Simulation summary

When a Ga atom (neighbours O at 1.82, 1.85, 1.87 and 1.91 Å; nearest metal Ga at 3.04 Å; 4.22 Å from the defect) at an O vacancy (charge +1; the missing O was bonded to 1 In and 2 Ga; nearest metals Ga at 2.2 Å, In at 2.3 Å, Ga at 2.9 Å, In at 2.9 Å and Zn at 3.6 Å) in amorphous form of InGaZnO4 is calculated with r2SCAN (remark: not checked against measurements; a learned potential made the glass; this method's Ga and In couplings were 30 to 70% too small in two measured radicals; the isotropic part lacks core polarization; this form is never the stable one in HSE06), the ⁶⁹Ga isotropic HFC constant is 57.0 MHz, the ⁶⁹Ga principal HFCC (smallest in magnitude) is 54.0 MHz, the ⁶⁹Ga HFC tensor principal value of intermediate magnitude is 54.3 MHz and the principal value of A(⁶⁹Ga) with the largest magnitude is 62.9 MHz.

When a Ga atom (neighbours O at 1.82, 1.83, 1.86 and 1.90 Å; nearest metal Ga at 3.10 Å; 4.42 Å from the defect) at an O vacancy holding one H (charge 0; as H on metal; the missing O was bonded to 2 Ga and 1 Zn; nearest metals Ga at 1.6 Å, Ga at 1.9 Å, Zn at 2.5 Å, Zn at 3.0 Å and Zn at 3.3 Å) in amorphous Ga-Zn oxide (Ga:Zn = 1:1) is calculated with LAK on r2SCAN geometries (remark: not checked against measurements; a learned potential made the glass; the isotropic part lacks core polarization; this form is never the stable one in HSE06), the ⁶⁹Ga isotropic HFC constant is 23.1 MHz, the ⁶⁹Ga principal HFCC (smallest in magnitude) is 21.6 MHz, the ⁶⁹Ga HFC tensor principal value of intermediate magnitude is 21.9 MHz and the principal value of A(⁶⁹Ga) with the largest magnitude is 25.8 MHz.

We ran r2SCAN on a Ga atom (neighbours O at 1.82, 1.91 and 1.96 Å; nearest metal Ga at 3.10 Å; 2.02 Å from the defect) with the most spin in its sphere at an O vacancy holding one H (charge 0; as H on metal; the missing O was bonded to 3 Ga; nearest metals Ga at 1.8 Å, Ga at 2.0 Å, Ga at 2.1 Å, Ga at 3.2 Å and Ga at 3.4 Å) in non-crystalline Ga-Zn oxide of metal composition Ga:Zn = 5:1 (remark: not checked against measurements; a learned potential made the glass; it may ionize in a larger cell; this method's Ga and In couplings were 30 to 70% too small in two measured radicals; the isotropic part lacks core polarization; this form is never the stable one in HSE06) and found that its ⁶⁹Ga isotropic HFC constant is 4352 MHz, its ⁶⁹Ga principal HFCC (smallest in magnitude) is 4288 MHz, its ⁶⁹Ga HFC tensor principal value of intermediate magnitude is 4290 MHz and its principal value of A(⁶⁹Ga) with the largest magnitude is 4479 MHz.

We ran r2SCAN on a Ga atom (neighbours O at 1.80, 1.84, 1.87 and 1.88 Å; nearest metal Ga at 3.13 Å; 4.11 Å from the defect) at an O vacancy (charge +1; the missing O was bonded to 3 Ga; nearest metals Ga at 1.6 Å, Ga at 2.8 Å, Ga at 2.9 Å, Ga at 3.2 Å and Ga at 3.3 Å) in amorphous form of Ga2O3 (remark: not checked against measurements; a learned potential made the glass; this method's Ga and In couplings were 30 to 70% too small in two measured radicals; the isotropic part lacks core polarization; this form is never the stable one in HSE06) and found that its ⁶⁹Ga isotropic HFC constant is 143 MHz, its ⁶⁹Ga principal HFCC (smallest in magnitude) is 139 MHz, its ⁶⁹Ga HFC tensor principal value of intermediate magnitude is 139 MHz and its principal value of A(⁶⁹Ga) with the largest magnitude is 152 MHz.

When a Ga atom (neighbours O at 1.81, 1.83, 1.88 and 1.91 Å; nearest metal Zn at 2.85 Å; 4.44 Å from the defect) at an O vacancy (charge +1; the missing O was bonded to 1 Ga and 3 Zn; nearest metals Zn at 1.4 Å, Ga at 1.6 Å, Ga at 3.2 Å, Zn at 3.2 Å and Ga at 3.6 Å) in amorphous InGaZnO_x (In/Ga/Zn molar ratio 1/3/2) is calculated with HSE06 on r2SCAN geometries (remark: not checked against measurements; a learned potential made the glass; this method's Ga and In couplings were 30 to 70% too small in two measured radicals; the isotropic part lacks core polarization; this form is never the stable one in HSE06), the ⁶⁹Ga isotropic HFC constant is 20.9 MHz, the ⁶⁹Ga principal HFCC (smallest in magnitude) is 19.3 MHz, the ⁶⁹Ga HFC tensor principal value of intermediate magnitude is 19.8 MHz and the principal value of A(⁶⁹Ga) with the largest magnitude is 23.5 MHz.

We ran r2SCAN on a Ga atom (neighbours O at 1.88, 1.90, 1.98, 1.98 and 2.01 Å; nearest metal Ga at 2.88 Å; 4.74 Å from the defect) at an O vacancy holding one H (charge 0; as H on metal; the missing O was bonded to 3 Ga; nearest metals Ga at 1.9 Å, Ga at 1.9 Å, Ga at 2.0 Å, Ga at 3.1 Å and Ga at 3.6 Å) in non-crystalline In-Ga oxide of metal composition In:Ga = 1:5 (remark: not checked against measurements; a learned potential made the glass; this method's Ga and In couplings were 30 to 70% too small in two measured radicals; the isotropic part lacks core polarization; this form is never the stable one in HSE06) and found that its ⁶⁹Ga isotropic HFC constant is 50.8 MHz, its ⁶⁹Ga principal HFCC (smallest in magnitude) is 49.7 MHz, its ⁶⁹Ga HFC tensor principal value of intermediate magnitude is 49.8 MHz and its principal value of A(⁶⁹Ga) with the largest magnitude is 53.0 MHz.

We ran LAK on r2SCAN geometries on a Ga atom (neighbours O at 1.83, 1.86 and 1.86 Å; nearest metal In at 2.98 Å; 1.68 Å from the defect) at an O vacancy (charge +1; the missing O was bonded to 1 In and 2 Ga; nearest metals Ga at 1.7 Å, In at 1.8 Å, Ga at 2.8 Å, Zn at 3.3 Å and Ga at 3.4 Å) in amorphous InGaZnO_x (In/Ga/Zn molar ratio 1/2/1) (remark: not checked against measurements; a learned potential made the glass; the isotropic part lacks core polarization; this form is never the stable one in HSE06) and found that its ⁶⁹Ga isotropic HFC constant is 1193 MHz, its ⁶⁹Ga principal HFCC (smallest in magnitude) is 1132 MHz, its ⁶⁹Ga HFC tensor principal value of intermediate magnitude is 1134 MHz and its principal value of A(⁶⁹Ga) with the largest magnitude is 1313 MHz.

When a Ga atom (neighbours O at 1.83, 1.87, 1.89 and 1.96 Å; nearest metal Zn at 2.76 Å; 1.63 Å from the defect) at an O vacancy (charge +1; the missing O was bonded to 3 Ga; nearest metals Ga at 1.6 Å, Ga at 1.8 Å, Ga at 1.9 Å, Ga at 3.3 Å and Zn at 3.5 Å) in non-crystalline Ga-Zn oxide of metal composition Ga:Zn = 2:1 is calculated with HSE06 on r2SCAN geometries (remark: not checked against measurements; a learned potential made the glass; it may ionize in a larger cell; this method's Ga and In couplings were 30 to 70% too small in two measured radicals; the isotropic part lacks core polarization; this form is never the stable one in HSE06), the ⁶⁹Ga isotropic HFC constant is 483 MHz, the ⁶⁹Ga principal HFCC (smallest in magnitude) is 461 MHz, the ⁶⁹Ga HFC tensor principal value of intermediate magnitude is 464 MHz and the principal value of A(⁶⁹Ga) with the largest magnitude is 523 MHz.